At the PET-MAD-S 1.6 (machine-learned potential) level, Sn2Ge5Si in R3m shows a volume of 25.5 Å³/atom.
According to PET-OMat-S (machine-learned potential), AuCsS in Cmcm has a volume of 36.4 Å³/atom.
According to MS-B86bl, Cd2Be2SeTe3 in Amm2 has a volume of 27.2 Å³/atom.
According to SG4, Ti3SbGa2N2 in P3m1 has a volume of 14.9 Å³/atom.
According to DFT-PBEsol, InAl2P3 in P6_322 (biaxially strained by -2.4% in the (10-10) plane) has a volume of 17.2 Å³/atom.
At the PET-OMAD-S (machine-learned potential) level, Ta2CN in Cmc2_1 shows a volume of 10.9 Å³/atom.
According to DFT-PBEsol, CsRbK2I4 in P2/m has a volume of 47.4 Å³/atom.
According to DFT-r2SCAN, MnLuNO in P4/mmm (remark: not the ground state) has a volume of 12.2 Å³/atom.
According to OFR2, SSe2 in P4_12_12 has a volume of 25.7 Å³/atom.
According to DFT-r2SCAN, In4GaP3As2 in R3m (-1.5% uniaxial strain along [11-20]) has a volume of 25.5 Å³/atom.
According to DFT-HSE06, PbCs2ClI3Br2 in Fmm2 has a volume of 43.7 Å³/atom.
According to DFT-PBEsol, W4Si3Ge5 in Imm2 has a volume of 14.3 Å³/atom.
At the PET-MAD-S 1.6 (machine-learned potential) level, RbIF6 in R-3m shows a volume of 17.5 Å³/atom.
According to PET-OMat-S (machine-learned potential), BeRb2Cs2AsP in R3m (biaxially strained by +2.25% in the (0001) plane) has a volume of 42.3 Å³/atom.
At the DFT-r2SCAN level, TiZnF6 in Fm-3m (biaxially strained by +3% in the (001) plane) shows a volume of 15.3 Å³/atom.
According to HSE06+D3(BJ), NbTaCTe2 in C2/m has a volume of 18.5 Å³/atom.
At the PET-MAD-S 1.6 (machine-learned potential) level, WCo in Pmma (+0.75% biaxial strain in the (001) plane) shows a volume of 13.0 Å³/atom.
At the DFT-PBEsol level, HfFr2F6 in P-3m1 shows a volume of 20.4 Å³/atom.
According to PET-OMAD-S (machine-learned potential), AgAuAlGaSe4 in I-4 has a volume of 24.1 Å³/atom.
At the DFT-HSE06 level, In3CuN2S2 in P-4m2 shows a volume of 18.2 Å³/atom.
According to DFT-r2SCAN, Zn2CdMgSeS3 in Cm has a volume of 22.5 Å³/atom.
At the r²SCAN-L level, KHS in I4/m shows a volume of 20.0 Å³/atom.
According to vdW-DF2, Cd2SSe in Cm has a volume of 30.1 Å³/atom.
According to r²SCAN+D3(BJ), TeSe2 in C2/m has a volume of 28.2 Å³/atom.